Computed values

cubic AlGa₃As₄ (Pm3̄m, No. 221) | PBE | formation energy referenced to the Fm3̄m phases of AlAs and GaAs 5.239 meV per atom